tetragonal (P42/nmc) ZrO2 with uncompensated O vacancies on 1.56% of the O sites, clamped to the polar phase's (001) plane at +2% biaxial strain, in its own lowest orientation, Zr32O63 cell by r²SCAN+rVV10 (remark: the tetragonal cell is distorted, and is tetragonal only on average) -> mean Born effective charge on Zr atoms 5.16 e, mean Born effective charge on O atoms -2.62 e
polar orthorhombic (Pca21) ZrO2 with N on 3.12% of the anion sites and F on 3.12% of the anion sites, stress-free, Zr32O60N2F2 cell by r²SCAN+rVV10 -> mean Born effective charge on Zr atoms 5.34 e, mean Born effective charge on O atoms -2.68 e, mean Born effective charge on N atoms -3.25 e, mean Born effective charge on F atoms -1.62 e
P42/nmc tetragonal modification of ZrO2, clamped to the polar phase's (111) plane at +2% biaxial strain, in its own lowest orientation by r²SCAN+rVV10 -> mean Born effective charge on Zr atoms 5.41 e, mean Born effective charge on O atoms -2.70 e
polar Pca2₁ ZrO2 with anion-site N at 3.12% and charge-compensating O vacancies at 1.56% of the O sites, (001) film at 0% biaxial strain, Zr32O61N2 cell by r²SCAN+rVV10 -> mean Born effective charge on Zr atoms 5.33 e, mean Born effective charge on O atoms -2.69 e, mean Born effective charge on N atoms -3.19 e